Simulation summary

- hydroxylated m-ZrO2(-111), OH_br density = 4.5 nm⁻² (br = bridging), reaction O-Hf(NMe2)3* + H2O → O-Hf(NMe2)2(OH)* + HNMe2 (co-reactant's ligand exchange; following O-H* + Hf(NMe2)4 → O-Hf(NMe2)3* + HNMe2; the grafted Hf is bonded to two O of the surface), in-plane supercell area 1.33 nm²: RPBE//r²SCAN+rVV10 (remark: not checked against measurements) adsorption energy before reaction (negative if bound) -0.55 eV, energy of reaction between isolated reactants and isolated products -0.91 eV, energy of reaction from isolated reactants to isolated products, at the best site identified -1.42 eV, ΔE_rxn from the separated reactants to the adsorbed products, prior to desorption -0.26 eV, product desorption energy -0.66 eV
- *AlH(CH3) → *AlH + *CH3 on the Al-terminated (110) facet of Al3Ta: rev-vdW-DF2 (remark: this method missed its lab check) energy barrier for the surface reaction from the adsorbed initial state 0.78 eV
- third transition state in the aqueous cleavage of the Si-H bond of SiF3-H by water, 3 further explicit waters, in pure water, associative path; at this point: Si-H breaks and 2 H transfers: B3LYP-D4/C-PCM d(Si–H) for the bond to the leaving group 1.714 Å, magnitude of the imaginary vibrational frequency 659 cm-1
- c-silicon, gallium-hydrogen pair (Ga_Si–H_i), charge 0, atom: Ga with 1 H at 1.72 Å and 3 Si at 2.35 to 2.37 Å, part of the defect: HSE06 ΔSCF on r²SCAN geometries (remark: such values missed their lab check, which had only other elements; one k-point can split like atoms by about 0.3 eV) Ga 2p binding energy minus that of gallium substituting for silicon in charge state -1 1.05 eV